Task: estimate the ωB97M-V//r²SCAN+rVV10 result for the reaction GeH2* → Ge* + H2(g) (elimination from an adsorbed fragment; the group's H leaves with one of its own H atoms) bridging neighbouring atoms of two dimers in one row (Si and Si) on 2×1-reconstructed Si(001), otherwise H-terminated (2.36 nm² cell) (remark: not checked against measurements).
Answer: net reaction energy to the desorbed, separated products 0.81 eV, reaction energy with products still adsorbed 0.78 eV and energy needed to release the adsorbed product into the gas phase 0.03 eV